First-principles data

We ran r2SCAN+rVV10 on the band of the Si-O stretch of OH bonded to Si (mixed with the bend of OH bonded to Si; motion of the slab's own bonds; the higher in wavenumber of 2 such; one mode per cell) at the reacting site after the step O-H* + O-MoCl4* → (O)2MoCl3* + HCl (earlier: MoCl5 binds at O-H and loses Cl as HCl) on a-SiO₂ (4.1 OH/nm²) (1.5 nm² cell) (remark: one small patch, and a learned potential made the glass; the product may have lower forms) and found that its ⟨d⟩ of the stretching bonds is 1.597 Å, its Cartesian interatomic force constant along the bond is 31.7 eV/Å² and its share of the assigned vibration in the band is 44 %.

When the band of the Si-N stretch of N bonded to two C and Si (mixed with the N-C stretch of CH3 bonded to N; N-C stretch of CH2 bonded to C and N; one mode per cell) at the reacting site after the step Si-H* + Hf(NEtMe)4 → Si-NEtMe* + HfH(NEtMe)3 on (2×1)-reconstructed Si(100) surface with each dimer atom capped by a single H (1.2 nm² cell) is calculated with PBEsol (remark: the product may have lower forms), the ⟨d⟩ of the stretching bonds is 1.737 Å.

We ran r2SCAN+rVV10 on the band of the antisymmetric Al-O stretch of O bonded to three Al and Hf (mixed with the symmetric Hf-O stretch of O bonded to three Al and Hf; Al-O stretch of O bonded to three Al and Hf; one mode per cell) at the reacting site after the step HfCl4 → HfCl3* + Cl* on adsorbate-free (0001) surface of the α polymorph of Al₂O₃ (1.4 nm² cell) (remark: other bonds also changed, which the equation doesn't show; the product may have lower forms) and found that its ⟨d⟩ of the stretching bonds is 1.805 Å, its Cartesian interatomic force constant along the bond is 10.9 eV/Å² and its share of the assigned vibration in the band is 49 %.

We ran PBEsol on the band of the symmetric Mo-F stretch of F bonded to three Mo (3 modes per cell) at the reacting site after the step WF4* → WF3* + F* (earlier: WF6 dissociates at its bond to F, then the fragment gives F to the face) on clean Mo(110) (1.1 nm² cell) (remark: the product may have lower forms) and found that its ⟨d⟩ of the stretching bonds is 2.167 Å.

We ran r2SCAN+rVV10 on the band of the Si-N stretch of NH2 bonded to Si (mixed with the motion of the slab's own bonds; rock of NH2 bonded to Si; 7 modes per cell) at the reacting site after the step N-MoF5* + NH3 → N-MoF4(NH2)* + HF (earlier: MoF6 binds at N-H and loses F as HF; one surface proton had also moved) on β-Si₃N₄(0001) covered with NH₂ (6.0 nm⁻²) and NH (6.0 nm⁻²) (1.5 nm² cell) (remark: the product may have lower forms) and found that its ⟨d⟩ of the stretching bonds is 1.711 Å, its Cartesian interatomic force constant along the bond is 22.3 eV/Å² and its share of the assigned vibration in the band is 63 %.

When the band of the O-H stretch of OH bonded to two Hf (the lower in wavenumber of 2 such; one mode per cell) at the reacting site before the step O-H* + O-HfCl3* → (O)2HfCl2* + HCl (earlier: HfCl4 binds at O-H and loses Cl as HCl) on a-HfO₂ (6.7 OH/nm²) (1.2 nm² cell) is calculated with r2SCAN+rVV10 (remark: one small patch, and a learned potential made the glass), the ⟨d⟩ of the stretching bonds is 0.965 Å and the Cartesian interatomic force constant along the bond is 47.8 eV/Å².

We ran rev-vdW-DF2 on the band of the Ga-O stretch of O bonded to two Ga and In (one mode per cell) at the reacting site before the step O-GaMe2* + H2O → O-GaMe(OH)* + CH4 (earlier: GaMe3 binds at O-H and loses Me as CH4) on amorphous InGaZnO4 with 6.9 OH per nm² (1.2 nm² cell) (remark: one small patch, and a learned potential made the glass) and found that its ⟨d⟩ of the stretching bonds is 1.893 Å.

When the band of the symmetric Cu-N stretch of N bonded to two C and two Cu (mixed with the motion of the slab's own bonds; one mode per cell) at the reacting site after the step SiMe3(NMe2) → SiMe3* + NMe2* on bare Cu(100) (1.0 nm² cell) is calculated with r2SCAN+rVV10 (remark: the product may have lower forms), the ⟨d⟩ of the stretching bonds is 1.992 Å, the Cartesian interatomic force constant along the bond is 5.2 eV/Å² and the share of the assigned vibration in the band is 37 %.

We ran PBEsol on the band of the antisymmetric C-H stretch of CH3 bonded to In (4 modes per cell) at the reacting site after the step InMe3 → InMe2* + Me* on Ru(0001), with a quarter layer of O in hcp hollows (2×2) (1.0 nm² cell) (remark: another conformer than in r2SCAN+rVV10; the product may have lower forms) and found that its ⟨d⟩ of the stretching bonds is 1.102 Å.

When the band of the C-H stretch of CH2 bonded to two C (the highest in wavenumber of 3 such; 2 modes per cell) at the reacting site after the step Ru(EtCp)2 → C14H17Ru* + H* (Ru(EtCp)2 dissociates at a C-H bond of an ethyl's CH3) on Ir(111), with a quarter layer of O in fcc hollows (2×2) (1.0 nm² cell) is calculated with rev-vdW-DF2 (remark: the product may have lower forms), the ⟨d⟩ of the stretching bonds is 1.108 Å.

We ran PBEsol on the band of the C-H stretch of CH3 bonded to N (the lower in wavenumber of 2 such; one mode per cell) at the reacting site after the step SiMe3(NMe2) → SiMe3* + NMe2* on half a monolayer of O in threefold-hollow sites on W(110), 2×1 (1.1 nm² cell) (remark: the product may have lower forms) and found that its ⟨d⟩ of the stretching bonds is 1.128 Å.

We ran rev-vdW-DF2 on the band of the antisymmetric Al-N stretch of NH bonded to three Al (9 modes per cell) on AlN(101̄0) with 1 ML NH₂ atop surface Al and 1 ML H atop surface N (one per site) (0.9 nm² cell) and found that its ⟨d⟩ of the stretching bonds is 1.896 Å.

When the band of the N-H stretch of NH bonded to three Ta (12 modes per cell) on θ-TaN(0001), with a full layer of NH in the places of the next N (0.9 nm² cell) is calculated with r2SCAN+rVV10 (remark: an idealized termination), the ⟨d⟩ of the stretching bonds is 1.013 Å and the Cartesian interatomic force constant along the bond is 42.0 eV/Å².